Within PBE0-D3(BJ), the gas-phase reaction Ge(SiH3)Cl3 → GeCl3 + SiH3 is found to have a reactant Ge-Si distance to the leaving group of 2.377 Å, a sum of Wiberg-Mayer bond orders to the leaving ligand of 0.89, a relaxed force constant of the dissociating bond of 160 N/m, a Bader charge of the leaving ligand in the reactant of 0.51 e and a vertical electronic dissociation energy (unrelaxed fragments) of 295 kJ/mol.